According to DFT (PBEsol), a neutral germanium monovacancy (site 3 of 3) in orthorhombic SrGe2 (24-atom cell) has a mean outward shift of the defect site's first shell of neighbours of -0.231 Å and a largest shift of a host atom of 0.735 Å. According to DFT (r2SCAN), a neutral phosphorus-on-gallium antisite (site 2 of 5) in Ga5InP5As in Cm (36-atom cell) has a mean outward shift of the defect site's first shell of neighbours of 0.030 Å and a largest shift of a host atom of 0.197 Å. According to DFT (r2SCAN), a neutral Zn-on-Pt antisite in Pt2CuZn in I4/mmm (32-atom cell) has a mean outward shift of the defect site's first shell of neighbours of -0.016 Å and a largest shift of a host atom of 0.082 Å. According to DFT (r2SCAN), a neutral boron monovacancy (next to 3 N) in B5N3P2 in Imm2 (70-atom cell) (remark: doubtful: the result may have an error that comes from the set-up or the analysis) has a mean outward shift of the defect site's first shell of neighbours of 0.254 Å. At the hybrid DFT (HSE06) level, a neutral mercury-on-cadmium antisite in HgCdSSe in Pmn21 (32-atom cell) shows a mean outward shift of the defect site's first shell of neighbours of 0.012 Å and a largest shift of a host atom of 0.015 Å. At the DFT (r2SCAN) level, a neutral tantalum monovacancy in PtRuTa2 in I4/mmm (32-atom cell) shows a mean outward shift of the defect site's first shell of neighbours of -0.084 Å and a largest shift of a host atom of 0.270 Å. At the DFT (PBEsol) level, a neutral sodium-on-potassium antisite in TiNaK2OF5 in I4mm (30-atom cell) shows a mean outward shift of the defect site's first shell of neighbours of -0.018 Å and a largest shift of a host atom of 0.076 Å. At the DFT (r2SCAN) level, a neutral titanium monovacancy (3-fold site) in ZnTi4N2 in Cmcm (42-atom cell) shows a mean outward shift of the defect site's first shell of neighbours of 0.084 Å and a largest shift of a host atom of 0.250 Å. At the DFT (r2SCAN) level, a neutral nitrogen monovacancy in AlNbTiN in P-6m2 (32-atom cell) shows a mean outward shift of the defect site's first shell of neighbours of 0.022 Å and a largest shift of a host atom of 0.039 Å. At the DFT (r2SCAN) level, a neutral boron monovacancy (site 1 of 2) in Ga2BP3 in P3m1 (48-atom cell) shows a mean outward shift of the defect site's first shell of neighbours of -0.002 Å and a largest shift of a host atom of 0.576 Å. At the DFT (r2SCAN) level, a neutral tellurium monovacancy in LaBaTe2 in P63/mmc (32-atom cell) shows a mean outward shift of the defect site's first shell of neighbours of -0.017 Å and a largest shift of a host atom of 0.042 Å. At the DFT (r2SCAN) level, a neutral silicon monovacancy (site 1 of 3) in SiGe in P63mc (36-atom cell) shows a mean outward shift of the defect site's first shell of neighbours of -0.572 Å and a largest shift of a host atom of 2.249 Å. At the DFT (r2SCAN) level, a neutral gallium-on-titanium antisite in GaZnTi in P-6m2 (36-atom cell) shows a mean outward shift of the defect site's first shell of neighbours of 0.001 Å and a largest shift of a host atom of 0.068 Å. At the DFT (r2SCAN) level, a neutral iodine monovacancy (1-fold site) in H2Pb3O3I2 in P-1 (40-atom cell) shows a mean outward shift of the defect site's first shell of neighbours of -0.641 Å and a largest shift of a host atom of 0.644 Å. According to DFT (r2SCAN), a neutral Zn vacancy (site 1 of 2) in Zr4Zn3Al in P4/mmm (32-atom cell) has a mean outward shift of the defect site's first shell of neighbours of -0.041 Å and a largest shift of a host atom of 0.068 Å. According to DFT (r2SCAN), a neutral tin-on-iron antisite in Sn2FeMgO6 in R3 (40-atom cell) has a mean outward shift of the defect site's first shell of neighbours of 0.140 Å and a largest shift of a host atom of 0.291 Å. According to DFT (r2SCAN), a neutral palladium-on-cobalt antisite in NiPdCoSi6 in P3m1 (36-atom cell) has a mean outward shift of the defect site's first shell of neighbours of 0.125 Å and a largest shift of a host atom of 0.182 Å. At the DFT (r2SCAN) level, a neutral Ga-on-As antisite (next to 1 Al and 3 Ga) in Ga2Al4As3Sb3 in P3m1 (48-atom cell) shows a mean outward shift of the defect site's first shell of neighbours of 0.011 Å and a largest shift of a host atom of 0.075 Å. At the DFT (r2SCAN) level, a neutral sodium monovacancy in AlCa3Na3Sb4 in P63mc (44-atom cell) shows a mean outward shift of the defect site's first shell of neighbours of -0.065 Å and a largest shift of a host atom of 0.243 Å. According to DFT (r2SCAN), a neutral Zr vacancy (next to 3 C and 3 N) in Zr8C3N4 in C2/m (30-atom cell) has a mean outward shift of the defect site's first shell of neighbours of 0.091 Å and a largest shift of a host atom of 0.117 Å. According to DFT (r2SCAN), a neutral fluorine monovacancy (next to 3 Li and 1 Mn) in MnLi2F5 in C2/c (32-atom cell) has a mean outward shift of the defect site's first shell of neighbours of 0.267 Å and a largest shift of a host atom of 0.412 Å. According to DFT (r2SCAN), a neutral copper monovacancy (site 3 of 4) in Cu9Pd2Rh in P4/mmm (48-atom cell) has a mean outward shift of the defect site's first shell of neighbours of -0.017 Å and a largest shift of a host atom of 0.079 Å. According to DFT (r2SCAN), a neutral barium monovacancy in ZnSr2Ba in C2/m (32-atom cell) has a mean outward shift of the defect site's first shell of neighbours of -0.027 Å and a largest shift of a host atom of 0.698 Å. At the DFT (r2SCAN) level, a neutral strontium monovacancy (site 2 of 2) in SrAs in P-6m2 (32-atom cell) shows a mean outward shift of the defect site's first shell of neighbours of 0.102 Å and a largest shift of a host atom of 0.131 Å.